{"formula": "gas-phase electron-impact dissociative ionization BHI + e⁻ → I⁺ + BH + 2e⁻", "xc": "ωB97M-V//ωB97X-D3(BJ)", "remark": "not checked against measurements", "thermodynamic threshold (T = 0 K) [eV]": 12.98}
{"formula": "gas-phase dissociative electron attachment e⁻ + Mg(iPr)Cl → MgCl⁻ + iPr", "xc": "ωB97M-V//ωB97X-D3(BJ)", "remark": "not checked against measurements", "thermodynamic threshold (T = 0 K) [eV]": 0.62}